the Mo$_3$Ta–a-Al$_2$O$_3$ interface was studied in r2SCAN (remark: a learned potential made the glass; this method failed a lab check: effective work function on HfO₂), where its EWF equals 3.948 eV.
the crystalline IrNi–a-HfSiO$_4$ interface, with 4.5 O/nm² at the interface was studied in r2SCAN (remark: a learned potential made the glass; this method failed its lab check), where its EWF equals 5.720 eV.
Within r2SCAN, the largely disordered Ba$_3$Nb–a-HfO$_2$ interface, with 4.5 O/nm² at the interface (remark: a learned potential made the glass; this method failed its lab check) is found to have an EWF of 3.397 eV.
the NiPd–a-Al$_2$O$_3$ interface was studied in r2SCAN (remark: a learned potential made the glass; this method failed a lab check: effective work function on HfO₂), where its EWF equals 4.788 eV.
the AlRe–a-Al$_2$O$_3$ interface was studied in r2SCAN (remark: a learned potential made the glass; this method failed a lab check: effective work function on HfO₂), where its EWF equals 3.961 eV.
the crystalline W$_3$VN$_4$–a-ZrO$_2$ interface, with 2 O/nm² at the interface was studied in r2SCAN (remark: a learned potential made the glass; this method failed its lab check), where its EWF equals 4.106 eV.
the crystalline Rh–a-ZrO$_2$ interface, with 2 O/nm² at the interface was studied in r2SCAN (remark: a learned potential made the glass; this method failed its lab check), where its EWF equals 5.159 eV.
the crystalline TiZrN$_2$–a-Al$_2$O$_3$ interface, with 2 O/nm² at the interface was studied in r2SCAN (remark: a learned potential made the glass; this method failed its lab check), where its EWF equals 4.303 eV.
Within r2SCAN, crystalline HfTaN2 on amorphous HfO2 with 4.5 O/nm² between them (remark: a learned potential made the glass; this method failed its lab check) is found to have an EWF of 4.239 eV.
Within r2SCAN, the crystalline Ru–a-HfO$_2$ interface, with 4.5 O/nm² at the interface (remark: a learned potential made the glass; this method failed its lab check) is found to have an EWF of 4.968 eV.
Within r2SCAN, the crystalline Zr$_3$HfN$_4$–a-HfO$_2$ interface (remark: a learned potential made the glass; this method failed its lab check) is found to have an EWF of 3.479 eV.
the W$_3$Zr–a-Al$_2$O$_3$ interface was studied in r2SCAN (remark: a learned potential made the glass; this method failed a lab check: effective work function on HfO₂), where its EWF equals 3.874 eV.
the Re$_3$Ni–a-HfO$_2$ interface was studied in r2SCAN (remark: a learned potential made the glass; this method failed a lab check: effective work function on HfO₂), where its EWF equals 4.188 eV.
the CdV–a-Al$_2$O$_3$ interface was studied in r2SCAN (remark: a learned potential made the glass; this method failed a lab check: effective work function on HfO₂), where its EWF equals 3.878 eV.
the crystalline HfZrC$_2$–a-HfO$_2$ interface, with 7 O/nm² at the interface was studied in r2SCAN (remark: a learned potential made the glass; this method failed its lab check), where its EWF equals 3.612 eV.
the Ru$_3$Zr–a-SiO$_2$ interface was studied in r2SCAN (remark: a learned potential made the glass), where its EWF equals 4.100 eV and its vacuum work function of the separated metal slab equals 3.786 eV.